DFT results

4H-SiC (+2% (11-20) biaxial strain) was studied in GFN1-xTB (tight binding), where its energy relative to the unstrained cell equals 12.48 meV/atom and its mean in-plane stress, positive in tension equals 8.659 GPa. Ba2ZrTiO6 (Fm-3m) (uniaxial ε_[001] = +1%, ε_⊥ = 0) was studied in optB88-vdW (remark: doubtful: it includes the strain energy of another functional's geometry), where its energy relative to the unstrained cell equals -4.389 meV/atom. ZrTiO4 (Pmn21) (+0.8% (010) biaxial strain) was studied in rigid-ion Morse (force field), where its energy relative to the unstrained cell equals 1.278 meV/atom and its mean in-plane stress, positive in tension equals 1.299 GPa. Within PBEsol, HfZrGe2O8 (I-4) (+1.5% (001) biaxial strain) is found to have an energy relative to the unstrained cell of 6.436 meV/atom and a mean in-plane stress, positive in tension of 6.824 GPa. Mg2ZnO3 (P-3m1) (under biaxial strain of +1.5% in the (0001) plane, other dimensions fixed) was studied in PET-OMat-S (machine-learned potential), where its energy relative to the unstrained cell equals 5.070 meV/atom and its mean in-plane stress, positive in tension equals 5.362 GPa. Within PBE, SnGeSi6 (Amm2) (uniaxial ε_[010] = +1.6%, ε_⊥ = 0) is found to have an energy relative to the unstrained cell of 2.665 meV/atom and a uniaxial stress, positive in tension of 2.335 GPa. Li4TaCo3O8 (R-3m) (uniaxial ε_[0001] = -4.5%, ε_⊥ = 0) was studied in CHGNet 0.3.0+D3(BJ) (machine-learned potential), where its energy relative to the unstrained cell equals 7.716 meV/atom and its uniaxial stress, positive in tension equals -6.424 GPa. SiGe5N8 (Pm) (-1.5% (001) biaxial strain) was studied in r2SCAN, where its energy relative to the unstrained cell equals 6.951 meV/atom and its mean in-plane stress, positive in tension equals -6.007 GPa. InGa3SeS3 (P3m1) (uniaxial [0001] strain of -3%) was studied in PET-OMAD-S+D3(BJ) (machine-learned potential), where its energy relative to the unstrained cell equals 3.739 meV/atom and its uniaxial stress, positive in tension equals -1.926 GPa. Within non-SCC DFTB (tight binding), quartz (SiO2) (P3221) (+1.6% (0001) biaxial strain) is found to have an energy relative to the unstrained cell of 1.445 meV/atom and a mean in-plane stress, positive in tension of 1.139 GPa. CuPt-ordered InGaP2 (R3m) (-2% biaxial strain in the (0001) plane) was studied in GFN1-xTB (tight binding), where its energy relative to the unstrained cell equals 8.454 meV/atom and its mean in-plane stress, positive in tension equals -2.903 GPa. Within PBE, ZrSiS (P4/nmm) (-1.2% (001) biaxial strain) is found to have an energy relative to the unstrained cell of 4.431 meV/atom and a mean in-plane stress, positive in tension of -3.486 GPa. SnSiO4 (C2) (+3% (100) biaxial strain) was studied in SevenNet-0 (machine-learned potential), where its energy relative to the unstrained cell equals 5.419 meV/atom and its mean in-plane stress, positive in tension equals 1.593 GPa. FePd (P63/mmc) (+1% biaxial strain in the (0001) plane) was studied in PBEsol (remark: doubtful), where its energy relative to the unstrained cell equals 2.762 meV/atom. Within PET-OMat-S (machine-learned potential), Nb2Ru3Co3 (P-4m2) (+1% uniaxial strain along [100]) is found to have an energy relative to the unstrained cell of 0.610 meV/atom and a uniaxial stress, positive in tension of 1.516 GPa. Within PET-OMAD-S (machine-learned potential), Sn3GeO8 (Cmmm) (uniaxial [010] strain of -1%) is found to have an energy relative to the unstrained cell of 1.291 meV/atom and a uniaxial stress, positive in tension of -3.644 GPa.